Computed values

formula, symmetry, system, functional, remark, result
BiCo2O6, P-31m, (2-1-12) surface, r2SCAN, -, work function φ 6.59 eV
BaHf3N4, P63/mmc, -, r2SCAN, -, volumetric mass density 11.24 g/cc; formation energy ΔEcp relative to the most competing phases 64 meV per atom; cohesive energy per atom 6.72 eV/atom; density of states at the Fermi level 0.25 per eV per atom
B2CoSc, "Pnma, orthorhombic", -, r2SCAN, -, magnetic moment per atom 0.00 μB/atom
A15 AuTa3, -, -, r2SCAN, the magnetic order is undecided, site magnetic moment (max.) 0.07 μB; magnetization 0.07 T; unsigned degree of spin polarisation at EF 2 %; E(lowest non-FM order) − E(FM) 1 meV per magnetic atom
BiSiTe3, "P-31m, trigonal", -, r²SCAN+rVV10, -, heat of formation -0.22 eV/atom
pyrochlore Nd2O7Tc2, -, -, r2SCAN, -, shear modulus μ 94 GPa; Young's modulus (Y) 244 GPa
Ba4Fe4O11, "P1, triclinic", -, r2SCAN, -, magnetic moment per atom 0.00 μB/atom
β-BaO14P4V2, -, -, r²SCAN+U, -, volumetric mass density 3.41 g/cc; formation energy ΔEcp relative to the most competing phases -25 meV per atom
hexagonal GaMn3, -, -, r2SCAN, -, elongation of the equilibrium crystal shape 1.11; equilibrium morphology flatness 1; surface area fraction of the dominant form on the equilibrium crystal shape 42 %; surface energy weighted by Wulff facet area fractions 1.40 J m-2; formation energy E_f of 5 nm NPs 0.010 eV/atom; Wulff crystal sphericity 0.93
dibismuth tetroxide, "C2/c, monoclinic", treated as non-magnetic, HSE06, -, heat of formation -0.90 eV/atom
BePdSr2, "R3m, rhombohedral", -, r²SCAN+rVV10, -, heat of formation -0.27 eV/atom
Ag16Cd7Ge8MoTe8Se24, Cm, -, r²SCAN+rVV10, -, volumetric mass density 5.86 g/cc; formation energy ΔEcp relative to the most competing phases 84 meV per atom; cohesive energy per atom 3.12 eV/atom; density of states at the Fermi level 0.01 per eV per atom
Th4GeAs3, Pm-3m, (100) surface, RPBE, -, nitrogen adsorption energy calculated with the RPBE functional -0.82 eV
RbGdMo2O8, Pbcn, -, HSE06, -, calculated Eg 5.10 eV
In24O72Si23Sn, "P312, trigonal", -, r2SCAN, -, magnetic moment per atom 0.00 μB/atom
TaNiSi, Pnma, "(013) surface, no spin", r²SCAN+rVV10, -, surface energy γ 2.96 J m-2